Q: What does ωB97X-D3(BJ) give for gaseous BCl2(hmds)⁻ (doublet, anion of: (bis(trimethylsilyl)amino)dichloroborane) (remark: the ion is at best metastable)?
A: The charge on the B atom from Hirshfeld population analysis (HPA) is -0.01 e, the min. signed Hirshfeld charge on one Cl atom is -0.25 e, the highest Hirshfeld charge on any Cl atom is -0.23 e, the summed Hirshfeld atomic charges of the bis(trimethylsilyl)amido ligand is -0.51 e, the Hirshfeld atomic spin population of boron is 0.55 and the Hirshfeld spin on each Cl is 0.10.